First-principles data

One impact of a neutral 25 eV Kr atom on pristine Cu(111) (incident along the normal, aimed at a point 0.1 Å from the highest Cu atom, on a line that passes 0.10 Å from Cu at the top and 1.36 Å from Cu 2.1 Å below the top, slab at 0 K, depths below the host's highest atom, negative above it) was studied in r²SCAN molecular dynamics (remark: one trajectory, not a mean), where its potential energy change at 584.5 fs equals 6.06 eV.
the reaction Ta((CH3)3CN)(HN(CH3)2)(N(CH3)2)2N* → Ta((CH3)3CN)(N(CH3)2)2N* + HN(CH3)2* on N-terminated ε-TaN(10-11) was studied in rev-vdW-DF2 (remark: this method puts whole depositions too far uphill), where its reaction energy E_rxn, non-interacting separate adsorbates equals -1.59 eV.